Computed values

Within r2SCAN+rVV10, interstitial Ga in Hg2ZnSe3 (Cc) (remark: with the framework broken) is found to have an E_bind (single Ga interstitial) of -1.23 eV.

Within r2SCAN, Ga_i in Ni7Fe (Fm-3m) (remark: with one Fe atom pushed out of its site, with the framework broken) is found to have an E_bind (single Ga interstitial) of -3.64 eV.

Within r2SCAN, Ga_i in ordered CdTe0.5Se0.5 (P-4m2) is found to have an E_bind (single Ga interstitial) of -1.92 eV, a relaxation volume of one Ga interstitial of 24.6 Å3 and a M_tot(host cell + one Ga atom) − M_tot(host cell) of 0.00 Bohr magnetons.

Interstitial Ga in TaGe (P213) was studied in r2SCAN, where its E_bind (single Ga interstitial) equals -2.87 eV, its relaxation volume of one Ga interstitial equals 16.5 Å3 and its M_tot(host cell + one Ga atom) − M_tot(host cell) equals 0.00 Bohr magnetons.

Within r2SCAN+rVV10, interstitial Ga in wurtzite CdTe (P63mc) (remark: may include the filling of a band) is found to have an E_bind (single Ga interstitial) of -1.97 eV.